Simulation summary

TaNbV2O10 (P4); DFT (PBE); cell volume per atom: 13.6 Å³ per atom
YInGa2N4 (I-4); PBE0@PBE; calculated VBM–CBM gap: 3.02 eV
RuCu2Co2 (I4/mmm); MACE-MPA-0 (machine-learned potential); bulk modulus B: 186 GPa
Ba2LaFe3O9 (P-3m1), +2% uniaxial strain along [11-20], other dimensions held; DFT-LDA; net magnetic moment μ: 0.64 μB per atom
ordered Mg0.5Hg0.5S (P-4m2); DFT (PBEsol) (remark: doubtful); static dielectric constant: 12.1
Be3MnAu3Ag (R3); PET-OMat-S (machine-learned potential); heat of formation: -0.04 eV/atom
GeSi3O8 (C2/m), -1.6% biaxial strain in the (001) plane; DFT (PBEsol); lowest ω_opt(Γ) (< 0 if imaginary): 201.1 cm-1
L10 NiFe (P4/mmm), +5.4% shear strain between [110] and [001]; EAM (force field); strain-induced change in total energy: 31.02 meV atom⁻¹; shear stress: 17.59 GPa
MoS2, two-dimensional structure, +1.5% uniaxial strain along a shortest lattice vector; HSE06 hybrid DFT; E_vac − E_CBM: 4.34 eV
MoVSTe3 (P3m1); PBE+D3(BJ); cell parameter a: 3.415 angstrom; length of lattice vector c: 13.06 angstrom; density: 7.072 g/cc; average distance from each atom to its closest neighbor: 2.590 angstrom
ZrSn3S8 (R-3m); r2SCAN meta-GGA; calculated Eg (direct): 1.084 eV
TiWAl6 (C2/m), +1.5% uniaxial strain along [010]; EAM (force field) (remark: doubtful: it relaxed to a cell whose proportions differ from the given one's by over 8%); cell volume per atom: 16.9 Å³ per atom
ordered Al0.25Ga0.75N (P3m1), -1.5% uniaxial strain along [11-20]; DFT (PBEsol) (remark: without LO-TO splitting); top zone-centre optical mode: 761 cm-1
Ag2S (Cmcm), -3% uniaxial strain along [100]; MACE-MPA-0+D3(BJ) (machine-learned potential) (remark: doubtful: it relaxed to a cell whose proportions differ from the given one's by over 8%); strain-induced change in total energy: 4.042 meV atom⁻¹; axial stress under uniaxial loading (tensile positive): -2.210 GPa
ordered ZnSe0.5S0.5 (P3m1); DFT (PBEsol); cell volume per atom: 20.8 Å³ per atom
ScIn2AlO6 (R3); DFT (PBE) (remark: doubtful: it includes the strain energy of another functional's geometry); heat of formation: -2.31 eV/atom